Simulation summary

[r2SCAN on HSE06 geometries] α-aluminium oxide in R-3c, rhombohedral, complex of a nitrogen atom occupying an oxygen lattice site and a gallium atom occupying an aluminum lattice site, charge +2, spin 1/2, about C1 symmetry, nucleus: O with 4 Al at 1.84 to 2.01 Å, 2.41 Å from the atom with the most spin: ¹⁷O C_Q = 2.11 MHz, site spin magnetisation (Voronoi-cell integration) = 0.086 electrons